1. Si-N scission by HF (aqueous, H-rich nitride or polysilazane cluster model SiH(NH2)2-NHSiH3), 3 additional explicit water molecules, 1 M etchant, associative mechanism: LC-ωPBE-D3(BJ)/SMD//B3LYP-D4 (remark: this method missed its lab check; probably overstates the barrier, as another protonated group would leave first; ωB97M-V's Si-N barriers are far below those from measured etch rates) effective activation Gibbs energy at 25 °C (maximum rise above the lowest preceding minimum, reactants included) 61.9 kJ/mol, base-10 logarithm of the per-bond Eyring rate in s⁻¹ at 25 °C and an etchant concentration of 1 mol L⁻¹ 1.9
2. SiF3–CH3 + HF (aqueous Si–C cleavage, low-k organosilicate cluster model), no further explicit waters, etchant at 1 mol/L, direct path with no adduct: ωB97M-V/C-PCM//B3LYP-D4 (remark: this method missed its lab check) effective activation Gibbs energy at 25 °C (maximum rise above the lowest preceding minimum, reactants included) 177.4 kJ/mol, base-10 logarithm of the per-bond Eyring rate in s⁻¹ at 25 °C and an etchant concentration of 1 mol L⁻¹ -18.3
3. aqueous oxidation of the Si-H bond of Si-H at a corner of a ten-atom cage cut from silicon and capped with H, as on a (111) face (a cluster model of silicon) by H2O2, stepwise oxidation mechanism, 3 additional explicit waters, etchant concentration 1 mol/L: PBE0-D3(BJ)/SMD//B3LYP-D4 (remark: this method missed its lab check) effective activation Gibbs energy at 25 °C (maximum rise above the lowest preceding minimum, reactants included) 132.9 kJ/mol, base-10 logarithm of the per-bond Eyring rate in s⁻¹ at 25 °C and an etchant concentration of 1 mol L⁻¹ -10.5
4. the aqueous oxidation of the Ga-P bond of GaCl2(H2O)-PH2 (a cluster model of GaP) by Br2, 3 further explicit waters, etchant at 1 mol/L, multistep oxidation: ωB97M-V/C-PCM//B3LYP-D4 (remark: this method missed its lab check; the metal has fewer neighbors than in many solids, so may react far more easily than its film; the metal may hold too few waters; ωB97M-V's barriers on metals are below measured ones) effective activation Gibbs energy at 25 °C (maximum rise above the lowest preceding minimum, reactants included) 32.6 kJ/mol, base-10 logarithm of the per-bond Eyring rate in s⁻¹ at 25 °C and an etchant concentration of 1 mol L⁻¹ 7.1
5. the aqueous cleavage of the Si-O bond of Si(OH)3-OSi(OH)3 (a cluster model of SiO2) by HF2⁻ with NH4⁺, 3 further explicit waters, etchant at 1 mol/L, its parts already together, an alternative to the lowest path found, associative path: r2SCAN-D4/SMD//B3LYP-D4 (remark: this method missed its lab check) effective activation Gibbs energy at 25 °C (maximum rise above the lowest preceding minimum, reactants included) 45.0 kJ/mol
6. aqueous cleavage of the Al-O bond of Al(OH)2(H2O)-OSi(OH)3 (a cluster model of a silicate of Al) by HO2⁻ (keeping its O-O bond), 3 additional explicit water molecules, 1 M etchant, pathway in which the metal first binds the incoming group: r2SCAN-D4/SMD//B3LYP-D4 (remark: this method missed its lab check; the metal has fewer neighbors than in many solids, so may react far more easily than its film; the metal may hold too few waters; ωB97M-V's barriers on metals are below measured ones; forms with a further bridge, which can be much lower, were left out) effective activation Gibbs energy at 25 °C (maximum rise above the lowest preceding minimum, reactants included) 55.9 kJ/mol, base-10 logarithm of the per-bond Eyring rate in s⁻¹ at 25 °C and an etchant concentration of 1 mol L⁻¹ 3.0
7. Si(NHSiH3)(OSiH3)(OH)-OSiH3 + OH⁻ reaction in water (Si–O cleavage, silicon oxynitride cluster model), 3 additional explicit water molecules, 1 M etchant, associative mechanism: ωB97M-V/C-PCM//B3LYP-D4 (remark: this method missed its lab check) effective activation Gibbs energy at 25 °C (maximum rise above the lowest preceding minimum, reactants included) 43.7 kJ/mol, base-10 logarithm of the per-bond Eyring rate in s⁻¹ at 25 °C and an etchant concentration of 1 mol L⁻¹ 5.1
8. Si-H cleavage by H2O(l) in SiH2F-H, model with 3 extra explicit waters, reacting associatively in pure water: ωB97M-V/SMD//B3LYP-D4 (remark: this method missed its lab check) effective activation Gibbs energy at 25 °C (maximum rise above the lowest preceding minimum, reactants included) 73.7 kJ/mol, log10 of the Eyring rate constant per bond (s⁻¹) in pure water at 25 °C -0.1
9. breaking of the Si-O bond in a cluster model of SiO2, SiF3-OSiF3, on reaction with F⁻ in the aqueous phase, 3 additional explicit water molecules, 1 M etchant, associative mechanism: ωB97M-V/SMD//B3LYP-D4 (remark: this method missed its lab check) effective activation Gibbs energy at 25 °C (maximum rise above the lowest preceding minimum, reactants included) 41.1 kJ/mol, base-10 logarithm of the per-bond Eyring rate in s⁻¹ at 25 °C and an etchant concentration of 1 mol L⁻¹ 5.6
10. reaction of aqueous OH⁻ with the arsenic-doped oxide model cluster SiF3-OAs(OH)2 that breaks the Si–O bond, 1 M etchant plus 3 more explicit water molecules, associative channel, second alternative to the lowest channel identified: LC-ωPBE-D3(BJ)/SMD//B3LYP-D4 (remark: this method missed its lab check) effective activation Gibbs energy at 25 °C (maximum rise above the lowest preceding minimum, reactants included) 62.5 kJ/mol
11. the aqueous cleavage of the In-P bond of In(OH)2(H2O)-PH2 (a cluster model of InP) by acid hydrolysis with H3O⁺, 3 further explicit waters, etchant at 1 mol/L, hydrolysis: r2SCAN-D4/SMD//B3LYP-D4 (remark: this method missed its lab check; the metal has fewer neighbors than in many solids, so may react far more easily than its film; the metal may hold too few waters; ωB97M-V's barriers on metals are below measured ones) effective activation Gibbs energy at 25 °C (maximum rise above the lowest preceding minimum, reactants included) 85.4 kJ/mol, base-10 logarithm of the per-bond Eyring rate in s⁻¹ at 25 °C and an etchant concentration of 1 mol L⁻¹ -2.2
12. acid hydrolysis of the B–F bond in [B(OH)3–F]⁻ by H3O⁺ in aqueous solution, 3 extra explicit H2O, [etchant] = 1 M, dissociative mechanism: DLPNO-CCSD(T)/CBS//B3LYP-D4 plus ωB97M-V/SMD solvation (remark: this method missed its lab check) effective activation Gibbs energy at 25 °C (maximum rise above the lowest preceding minimum, reactants included) 47.0 kJ/mol, base-10 logarithm of the per-bond Eyring rate in s⁻¹ at 25 °C and an etchant concentration of 1 mol L⁻¹ 4.6
13. aq. HO2⁻ oxidation of GeH(SiH3)2-SiH3 (Ge-Si bond, cluster model for SiGe), stepwise oxidation mechanism, 3 additional explicit waters, etchant concentration 1 mol/L: ωB97M-V/C-PCM//B3LYP-D4 (remark: this method missed its lab check; ωB97M-V's barriers for Ge and SiGe are far above those from measured etch rates) effective activation Gibbs energy at 25 °C (maximum rise above the lowest preceding minimum, reactants included) 42.8 kJ/mol, base-10 logarithm of the per-bond Eyring rate in s⁻¹ at 25 °C and an etchant concentration of 1 mol L⁻¹ 5.3
14. aqueous cleavage of the Ti-N bond of Ti(OOH)(OH)2-NHTi(OH)3 (a cluster model of titanium nitride in peroxide) by H3PO4, 3 additional explicit water molecules, 1 M etchant, pathway in which the metal first binds the incoming group: ωB97M-V/SMD//B3LYP-D4 (remark: this method missed its lab check; the metal has fewer neighbors than in many solids, so may react far more easily than its film; the metal may hold too few waters; ωB97M-V's barriers on metals are below measured ones; forms with a further bridge, which can be much lower, were left out) effective activation Gibbs energy at 25 °C (maximum rise above the lowest preceding minimum, reactants included) 37.8 kJ/mol, base-10 logarithm of the per-bond Eyring rate in s⁻¹ at 25 °C and an etchant concentration of 1 mol L⁻¹ 6.2
15. the aqueous cleavage of the Si-O bond of Si(OH)2F-OSiH3 (a cluster model of SiO2) by HF with H3PO4, 3 further explicit waters, etchant at 1 mol/L, its parts already together, associative path: ωB97M-V/C-PCM//B3LYP-D4 (remark: this method missed its lab check) effective activation Gibbs energy at 25 °C (maximum rise above the lowest preceding minimum, reactants included) 53.1 kJ/mol, common logarithm of the transition-state theory (TST) rate per bond per second with 1 molar pre-associated etchant at 25 °C 3.5
16. the aqueous cleavage of the Si-O bond of Si(OH)3-OSiH3 (a cluster model of SiO2) by HF with HCl, 3 further explicit waters, etchant at 1 mol/L, its parts already together, an alternative to the lowest path found, associative path: DLPNO-CCSD(T)/CBS//B3LYP-D4 plus ωB97M-V/SMD solvation (remark: this method missed its lab check) effective activation Gibbs energy at 25 °C (maximum rise above the lowest preceding minimum, reactants included) 67.3 kJ/mol